Simulation summary

Formula	Space group	Method	Result
Ag3Bi3GeS8	R-3m, No. 166	r2SCAN meta-GGA	electrons per atom (filled shells, Ag 4d) 9.8; band centre from the valence band top (filled shells, Ag 4d) -3.46 eV; electrons per atom (filled shells, Bi 6s) 2.0; band centre from the valence band top (filled shells, Bi 6s) -10.56 eV; electrons per atom (filled shells, Bi 6p) 2.2; electrons per atom (filled shells, Ge 4s) 1.3
Cu13SnVAs2S16	Cc, No. 9	r2SCAN meta-GGA	electrons per atom (filled shells, Cu 3d) 9.7; band centre from the valence band top (filled shells, Cu 3d) -2.32 eV; electrons per atom (filled shells, Sn 5s) 1.2; band centre from the valence band top (filled shells, Sn 5s) -9.00 eV; electrons per atom (filled shells, Sn 5p) 2.0; electrons per atom (filled shells, V 3d) 4.0